Calculated properties

- bare (110) surface of RuO2, ordered monolayer of the phosphonic acid C8H19O3P (R-PO(OH)2 → RPO3H* + H*, R = octyl, H* on a surface anion), 5.1 molecules/nm², 2 per cell: rev-vdW-DF2 (remark: not checked against measurements; r2SCAN+rVV10's magnetism here may be an artefact; not every molecule is bonded to the surface; protons moved, so the layer isn't quite the equation's product; without spin, though the layer may be magnetic) per-molecule reaction energy ΔEr (from the uncoated surface and gaseous reactant, ΔEr < 0 favorable) -3.00 eV, monolayer formation energy per unit area from the uncoated surface and the gas (negative if favourable) -15.3 eV/nm²
- adsorbate-free β-phase Mo2N(001), ordered monolayer of the thiol C8H18S (R-SH → RS* + ½ H2, R = octyl), 5.54 molecules/nm², 1 per cell: r²SCAN+rVV10 on rev-vdW-DF2 geometries (remark: not checked against measurements; r2SCAN+rVV10's magnetism here may be an artefact; the uncoated surface has a lower, rebuilt form) per-molecule reaction energy ΔEr (from the uncoated surface and gaseous reactant, ΔEr < 0 favorable) -2.72 eV
- adsorbate-free Au(111) surface, ordered monolayer of the thiol C11H22S (R-SH → RS* + ½ H2, R = undec-10-enyl), 3.92 molecules/nm², 2 per cell: optB88-vdW on rev-vdW-DF2 geometries (remark: not checked against measurements; without the metal adatoms that real thiolates bind; without the herringbone reconstruction) per-molecule reaction energy ΔEr (from the uncoated surface and gaseous reactant, ΔEr < 0 favorable) -1.67 eV
- adsorbate-free Nb(110) surface, ordered monolayer of the amine C12H27N (R-NH2 → RNH2*, R = dodecyl), 5.21 molecules/nm², 2 per cell: rev-vdW-DF2 (remark: not checked against measurements) per-molecule reaction energy ΔEr (from the uncoated surface and gaseous reactant, ΔEr < 0 favorable) -1.80 eV, monolayer formation energy per unit area from the uncoated surface and the gas (negative if favourable) -9.4 eV/nm², bare-substrate work function 4.68 eV
- bare (10-10) surface of AlN, ordered monolayer of the amine C12H27N (R-NH2 → RNH2*, R = dodecyl), 3.24 molecules/nm², 1 per cell: r²SCAN+rVV10 on rev-vdW-DF2 geometries (remark: not checked against measurements; protons moved, so the layer isn't quite the equation's product) per-molecule reaction energy ΔEr (from the uncoated surface and gaseous reactant, ΔEr < 0 favorable) -3.53 eV
- adsorbate-free Ti(0001) surface, ordered monolayer of the thiol C4H10S (R-SH → RS* + ½ H2, R = butyl), 3.85 molecules/nm², 2 per cell: BEEF-vdW on rev-vdW-DF2 geometries (remark: not checked against measurements; r2SCAN+rVV10's magnetism here may be an artefact; without spin, though the layer may be magnetic) per-molecule reaction energy ΔEr (from the uncoated surface and gaseous reactant, ΔEr < 0 favorable) -2.75 eV
- clean rutile TiO2(110), ordered monolayer of the carboxylic acid C5H10O2 (R-COOH → RCOO* + H*, R = butyl, H* on a surface anion), 5.23 molecules/nm², 2 per cell: rev-vdW-DF2 (remark: not checked against measurements; sensitive to the slab's thickness; not every molecule is bonded to the surface; protons moved, so the layer isn't quite the equation's product) per-molecule reaction energy ΔEr (from the uncoated surface and gaseous reactant, ΔEr < 0 favorable) -1.58 eV, monolayer formation energy per unit area from the uncoated surface and the gas (negative if favourable) -8.3 eV/nm²
- bare (100) surface of MgO, ordered monolayer of the amine C18H39N (R-NH2 → RNH2*, R = octadecyl), 4.55 molecules/nm², 2 per cell: optB88-vdW on rev-vdW-DF2 geometries (remark: not checked against measurements) per-molecule reaction energy ΔEr (from the uncoated surface and gaseous reactant, ΔEr < 0 favorable) -2.81 eV
- adsorbate-free Mo(110) surface, ordered monolayer of the sulfonic acid C6H6O3S (R-SO3H → RSO3* + ½ H2, R = phenyl), 4.77 molecules/nm², 2 per cell: rev-vdW-DF2 (remark: not checked against measurements) per-molecule reaction energy ΔEr (from the uncoated surface and gaseous reactant, ΔEr < 0 favorable) -2.90 eV, monolayer formation energy per unit area from the uncoated surface and the gas (negative if favourable) -13.8 eV/nm², bare-substrate work function 4.84 eV
- adsorbate-free Co(0001) surface, ordered monolayer of the carboxylic acid C13H10O2 (R-COOH → RCOO* + ½ H2, R = biphenyl-4-yl), 3.17 molecules/nm², 1 per cell: rev-vdW-DF2 (remark: not checked against measurements) per-molecule reaction energy ΔEr (from the uncoated surface and gaseous reactant, ΔEr < 0 favorable) -1.56 eV, monolayer formation energy per unit area from the uncoated surface and the gas (negative if favourable) -5.0 eV/nm², bare-substrate work function 5.23 eV
- clean rutile SnO2(110), ordered monolayer of the carboxylic acid C12H22O2 (R-COOH → RCOO* + H*, R = undec-10-enyl, H* on a surface anion), 3.11 molecules/nm², 2 per cell: r²SCAN+rVV10 on rev-vdW-DF2 geometries (remark: not checked against measurements; sensitive to the slab's thickness) per-molecule reaction energy ΔEr (from the uncoated surface and gaseous reactant, ΔEr < 0 favorable) -3.39 eV
- adsorbate-free Al(111) surface, ordered monolayer of the thiol C11H22S (R-SH → RS* + ½ H2, R = undec-10-enyl), 3.63 molecules/nm², 1 per cell: BEEF-vdW on rev-vdW-DF2 geometries (remark: not checked against measurements; a thicker slab binds a little more weakly) per-molecule reaction energy ΔEr (from the uncoated surface and gaseous reactant, ΔEr < 0 favorable) -1.75 eV
- adsorbate-free Ta(110) surface, ordered monolayer of the amine C6H7N (R-NH2 → RNH2*, R = phenyl), 5.21 molecules/nm², 2 per cell: optB88-vdW on rev-vdW-DF2 geometries (remark: not checked against measurements; not every molecule is bonded to the surface) per-molecule reaction energy ΔEr (from the uncoated surface and gaseous reactant, ΔEr < 0 favorable) -0.95 eV
- bare wurtzite ZnO(10-10), ordered monolayer of the carboxylic acid C13H10O2 (R-COOH → RCOO* + H*, R = biphenyl-4-yl, H* on a surface anion), 2.98 molecules per nm², 1 per cell: BEEF-vdW on rev-vdW-DF2 geometries (remark: not checked against measurements) per-molecule reaction energy ΔEr (from the uncoated surface and gaseous reactant, ΔEr < 0 favorable) -2.69 eV
- bare Ag(111), ordered monolayer of the alkyne C20H38 (R-C≡CH → RCC* + ½ H2, R = octadecyl), 5.56 molecules per nm², 2 per cell: rev-vdW-DF2 (remark: not checked against measurements) per-molecule reaction energy ΔEr (from the uncoated surface and gaseous reactant, ΔEr < 0 favorable) -1.54 eV, monolayer formation energy per unit area from the uncoated surface and the gas (negative if favourable) -8.6 eV/nm², bare-substrate work function 4.77 eV
- bare (100) surface of TiN, ordered monolayer of the alkyne C20H38 (R-C≡CH → RCC* + ½ H2, R = octadecyl), 3.2 molecules/nm², 2 per cell: r²SCAN+rVV10 on rev-vdW-DF2 geometries (remark: not checked against measurements) per-molecule reaction energy ΔEr (from the uncoated surface and gaseous reactant, ΔEr < 0 favorable) -2.03 eV, bare-substrate work function 2.79 eV
- adsorbate-free Ir(111) surface, ordered monolayer of the phosphonic acid C18H39O3P (R-PO(OH)2 → RPO3* + H2, R = octadecyl), 5.24 molecules/nm², 1 per cell: BEEF-vdW on rev-vdW-DF2 geometries (remark: not checked against measurements; a thicker slab probably binds a little more strongly) per-molecule reaction energy ΔEr (from the uncoated surface and gaseous reactant, ΔEr < 0 favorable) -1.45 eV
- bare β-Ga2O3(010), ordered monolayer of the amine C18H39N (R-NH2 → RNH2*, R = octadecyl), 4.37 molecules per nm², 3 per cell: BEEF-vdW on rev-vdW-DF2 geometries (remark: not checked against measurements; the uncoated surface has a lower, rebuilt form; includes a rearrangement of the surface) per-molecule reaction energy ΔEr (from the uncoated surface and gaseous reactant, ΔEr < 0 favorable) -2.38 eV
- adsorbate-free Pt(111) surface, ordered monolayer of the phosphonic acid C11H26NO3P (R-PO(OH)2 → RPO3H* + ½ H2, R = 11-aminoundecyl), 3.75 molecules/nm², 1 per cell: r²SCAN+rVV10 on rev-vdW-DF2 geometries (remark: not checked against measurements) per-molecule reaction energy ΔEr (from the uncoated surface and gaseous reactant, ΔEr < 0 favorable) -2.03 eV, bare-substrate work function 5.84 eV
- bare (100) surface of ZrN, ordered monolayer of the phosphonic acid C8H19O3P (R-PO(OH)2 → RPO3H* + ½ H2, R = octyl), 4.77 molecules/nm², 1 per cell: rev-vdW-DF2 (remark: not checked against measurements) per-molecule reaction energy ΔEr (from the uncoated surface and gaseous reactant, ΔEr < 0 favorable) -4.44 eV, monolayer formation energy per unit area from the uncoated surface and the gas (negative if favourable) -21.2 eV/nm², bare-substrate work function 2.73 eV
- bare Rh(111), ordered monolayer of the thiol C11H25NS (R-SH → RS* + ½ H2, R = 11-aminoundecyl), 4.6 molecules per nm², 2 per cell: optB88-vdW on rev-vdW-DF2 geometries (remark: not checked against measurements) per-molecule reaction energy ΔEr (from the uncoated surface and gaseous reactant, ΔEr < 0 favorable) -3.17 eV
- adsorbate-free Ni(111) surface, ordered monolayer of the phosphonic acid C8H19O3P (R-PO(OH)2 → RPO3H* + ½ H2, R = octyl), 3.21 molecules/nm², 1 per cell: optB88-vdW on rev-vdW-DF2 geometries (remark: not checked against measurements) per-molecule reaction energy ΔEr (from the uncoated surface and gaseous reactant, ΔEr < 0 favorable) -2.41 eV
- uncoated hexagonal La2O3 (0001), ordered monolayer of the thiol C4H10S (R-SH → RS* + H*, R = butyl, H* on a surface anion), 2.99 molecules/nm², 2 per cell: r²SCAN+rVV10 on rev-vdW-DF2 geometries (remark: not checked against measurements; includes a rearrangement of the surface) per-molecule reaction energy ΔEr (from the uncoated surface and gaseous reactant, ΔEr < 0 favorable) -1.60 eV
- β-Si3N4(0001) substrate with 6.0 OH sites/nm² and 6.0 NH sites/nm², ordered monolayer of the aminosilane C10H16F9NSi (O-H* + R-SiMe2(NMe2) → O-SiMe2R* + HNMe2, R = 1H,1H,2H,2H-perfluorohexyl), 2 molecules/nm², 1 per cell: optB88-vdW on rev-vdW-DF2 geometries (remark: not checked against measurements; the uncoated surface has a lower, rebuilt form) per-molecule reaction energy ΔEr (from the uncoated surface and gaseous reactant, ΔEr < 0 favorable) -1.47 eV
- bare Cu(100), ordered monolayer of the carboxylic acid C13H10O2 (R-COOH → RCOO* + ½ H2, R = biphenyl-4-yl), 5.26 molecules per nm², 2 per cell: BEEF-vdW on rev-vdW-DF2 geometries (remark: not checked against measurements) per-molecule reaction energy ΔEr (from the uncoated surface and gaseous reactant, ΔEr < 0 favorable) -0.82 eV, bare-substrate work function 4.74 eV
- bare monoclinic WO3(001), ordered monolayer of the carboxylic acid C12H25NO2 (R-COOH → RCOO* + H*, R = 11-aminoundecyl, H* on a surface anion), 3.69 molecules per nm², 2 per cell: r²SCAN+rVV10 on rev-vdW-DF2 geometries (remark: not checked against measurements; protons moved, so the layer isn't quite the equation's product) per-molecule reaction energy ΔEr (from the uncoated surface and gaseous reactant, ΔEr < 0 favorable) -2.32 eV
- H-terminated Si(110) (one H per surface Si atom), ordered monolayer of the alkyne C14H26 (Si-H* + R-C≡CH → Si-CH=CHR*, R = dodecyl), 3.19 molecules/nm², 2 per cell: BEEF-vdW on rev-vdW-DF2 geometries (remark: not checked against measurements) per-molecule reaction energy ΔEr (from the uncoated surface and gaseous reactant, ΔEr < 0 favorable) -2.63 eV
- 4H-SiC (0001) bearing a single OH on each uppermost Si atom, ordered monolayer of the silanetriol C11H24O3Si (O-H* + R-Si(OH)3 → O-Si(OH)2R* + H2O, R = undec-10-enyl), 3.49 molecules/nm², 2 per cell: optB88-vdW on rev-vdW-DF2 geometries (remark: not checked against measurements; on the hexagonally stacked one of this polytype's two terraces; the silanes aren't cross-linked) per-molecule reaction energy ΔEr (from the uncoated surface and gaseous reactant, ΔEr < 0 favorable) -1.61 eV
- bare θ-TaN(0001), ending in Ta, ordered monolayer of the thiol C12H26S (R-SH → RS* + ½ H2, R = dodecyl), 4.48 molecules per nm², 1 per cell: rev-vdW-DF2 (remark: not checked against measurements; the uncoated surface has a lower, rebuilt form) per-molecule reaction energy ΔEr (from the uncoated surface and gaseous reactant, ΔEr < 0 favorable) -3.92 eV, monolayer formation energy per unit area from the uncoated surface and the gas (negative if favourable) -17.6 eV/nm²
- bare WC(0001), ending in W, ordered monolayer of the thiol C6H6S (R-SH → RS* + ½ H2, R = phenyl), 4.55 molecules per nm², 2 per cell: r²SCAN+rVV10 on rev-vdW-DF2 geometries (remark: not checked against measurements) per-molecule reaction energy ΔEr (from the uncoated surface and gaseous reactant, ΔEr < 0 favorable) -2.82 eV, bare-substrate work function 5.15 eV
- H-terminated Ge(111) (one H per surface Ge atom), ordered monolayer of the alkyne C8H6 (Ge-H* + R-C≡CH → Ge-CH=CHR*, R = phenyl), 4.81 molecules/nm², 2 per cell: BEEF-vdW on rev-vdW-DF2 geometries (remark: not checked against measurements) per-molecule reaction energy ΔEr (from the uncoated surface and gaseous reactant, ΔEr < 0 favorable) -1.88 eV
- bare CoSi2(111), ending in a Si-Co-Si trilayer, ordered monolayer of the phosphonic acid C12H27O3P (R-PO(OH)2 → RPO3H* + ½ H2, R = dodecyl), 3.28 molecules/nm², 2 per cell: r²SCAN+rVV10 on rev-vdW-DF2 geometries (remark: not checked against measurements) per-molecule reaction energy ΔEr (from the uncoated surface and gaseous reactant, ΔEr < 0 favorable) -3.04 eV, bare-substrate work function 5.34 eV